Calculated properties

At the hybrid DFT (HSE06) level, AuTa4 (space group I4/m, no. 87) (-1% (110) biaxial strain) shows a density of electronic states g(E) within roughly 0.2 eV on either side of the Fermi level of 0.666 states/eV per atom, a strain energy of 2.653 meV per atom and an average in-plane normal stress (+ tensile, − compressive) of -2.566 GPa.
According to DFT (r2SCAN), PdIrZr6 (space group I4/mmm, no. 139) (at the lattice parameters of Ti6IrPd) has a density of electronic states g(E) within roughly 0.2 eV on either side of the Fermi level of 0.681 states/eV per atom.
At the hybrid DFT (HSE06) level, AuB (space group P4/nmm, no. 129) (at the lattice parameters of IrB) shows a density of electronic states g(E) within roughly 0.2 eV on either side of the Fermi level of 0.262 states/eV per atom.
At the SCAN level, PtIr (space group R-3m, no. 166) (at the lattice parameters of IrRh) shows a density of electronic states g(E) within roughly 0.2 eV on either side of the Fermi level of 1.101 states/eV per atom and a mean Fermi speed of 5.663 10⁵ m/s.
According to DFT (r2SCAN), BAl3Sb4 (space group R3m, no. 160) (0.5 GPa) has a density of electronic states g(E) within roughly 0.2 eV on either side of the Fermi level of 0.029 states/eV per atom.
At the optB88-vdW level, V2Mn (space group I4/mmm) (-1.5% biaxial strain in the (110) plane) shows a density of electronic states g(E) within roughly 0.2 eV on either side of the Fermi level of 0.504 states/eV per atom, a mean Fermi speed of 5.220 10⁵ m/s, a strain energy of 6.337 meV per atom and an average in-plane normal stress (+ tensile, − compressive) of -5.619 GPa.
At the HSEsol level, Ag7Pt (space group Fm-3m) shows a density of electronic states g(E) within roughly 0.2 eV on either side of the Fermi level of 0.190 states/eV per atom.
According to DFT (r2SCAN), Ga2TiMg (space group P4/mmm, no. 123) has a density of electronic states g(E) within roughly 0.2 eV on either side of the Fermi level of 0.343 states/eV per atom and a mean Fermi speed of 5.675 10⁵ m/s.
According to hybrid DFT (HSE06), TiRh7 (space group Fm-3m) has a density of electronic states g(E) within roughly 0.2 eV on either side of the Fermi level of 0.816 states/eV per atom.
According to hybrid DFT (HSE06), Au2CrO2 (space group P-3m1) (-0.5% biaxial strain in the (0001) plane) (remark: doubtful) has a density of electronic states g(E) within roughly 0.2 eV on either side of the Fermi level of 0.240 states/eV per atom.
At the DFT (PBEsol) level, Ti4C2AsP (space group P-6m2, no. 187) shows a density of electronic states g(E) within roughly 0.2 eV on either side of the Fermi level of 0.580 states/eV per atom, a Hill shear modulus of 86.21 GPa, an aggregate Young's modulus Y (VRH) of 224.5 GPa, a second-order elastic constant C11 of 247.8 GPa, a second-order elastic constant C12 of 160.9 GPa and a second-order elastic constant C13 of 141.3 GPa.
At the DFT (r2SCAN) level, GaRhRuZr (space group F-43m, no. 216) shows a density of electronic states g(E) within roughly 0.2 eV on either side of the Fermi level of 0.086 states/eV per atom, a direction-averaged Drude plasma frequency of 1.523 eV and a direction-averaged resistivity scaling figure of merit (ρ0λ) of 94.48 10⁻¹⁶ Ω m².